Simulation summary

According to OFR2, the neutral V_Al defect (site 3 of 3) in tetragonal Al8CoHf2 (P4/mmm) (33-atom host supercell) has a DOS within ~0.4 eV of E_F of 0.368 states/eV per atom.
At the BLYP level, the neutral V_Si defect (site 1 of 3) in orthorhombic GeRu6Si5 (Pmmm) (24-atom host supercell) shows a DOS within ~0.4 eV of E_F of 0.366 states/eV per atom.
At the HSE12 level, ζ′-Au5Sn shows a DOS within ~0.4 eV of E_F of 0.228 states/eV per atom.
At the PBEsol level, Ta substituting for Sc (14-fold site) in Mg5Sc3 (Cmmm) (1 in 12) shows a DOS within ~0.4 eV of E_F of 0.853 states/eV per atom.
According to r²SCAN+SOC, the neutral Al_Zn defect in tetragonal Al2WZn (I-4m2) (36-atom host supercell) has a DOS within ~0.4 eV of E_F of 0.145 states/eV per atom.
At the vdW-DF-cx level, the Au_Mo defect in tetragonal vanadyl molybdate (P4/n) (substituted fraction x = 1/4) shows a DOS within ~0.4 eV of E_F of 0.094 states/eV per atom, a spin polarisation of the electronic states near the Fermi level of -5.55 %, a total spin moment m_s of the cell of 0.984 Bohr magnetons and a maximum local spin moment of 0.475 Bohr magnetons.
At the r²SCAN level, RuCoAl2 (P4mm) shows a DOS within ~0.4 eV of E_F of 0.520 states/eV per atom.
At the HSE06 level, the Te_Ir defect in tetragonal Ba2IrO4 (I4/mmm) (substituted fraction x = 1/5) shows a DOS within ~0.4 eV of E_F of 0.197 states/eV per atom.
At the PBEsol level, Heusler HfCo2Sn (Fm-3m) shows a DOS within ~0.4 eV of E_F of 0.562 states/eV per atom and a maximum local spin moment of 1.033 Bohr magnetons.
According to LDA, tetragonal Pt2Rh (I41/amd) has a DOS within ~0.4 eV of E_F of 1.622 states/eV per atom.
At the SOGGA level, the neutral V_Co defect (next to 5 Ga and 3 Mn) in trigonal Co3Ga2Mn (P-3m1) (36-atom host supercell) shows a DOS within ~0.4 eV of E_F of 0.750 states/eV per atom, a spin polarisation of the electronic states near the Fermi level of 26.74 %, a total spin moment m_s of the cell of 25.93 Bohr magnetons and a maximum local spin moment of 3.001 Bohr magnetons.
According to r²SCAN, the Mo_W defect in hexagonal Pt3W (P63/mmc) (substituted fraction x = 1/6) has a DOS within ~0.4 eV of E_F of 0.591 states/eV per atom.